Simulation summary

At the HSE06 + SOC level, an InGaAs (43.75% In)/InGaP (87.5% In) heterostructure (substrate: In0.375Al0.625As(001)) shows an electron barrier from the first layer into the second of 0.282 eV, a hole barrier from the first layer into the second of 0.447 eV, a calculated first layer's gap of 0.719 eV and a calculated second layer's gap of 1.45 eV.

At the HSE06 + SOC level, an In0.5625Ga0.4375As0.875P0.125/InAlAs (25% In) heterostructure (substrate: InP(001)) shows an electron barrier from the first layer into the second of 0.770 eV, a hole barrier from the first layer into the second of 0.276 eV, a calculated first layer's gap of 0.707 eV and a calculated second layer's gap of 1.75 eV.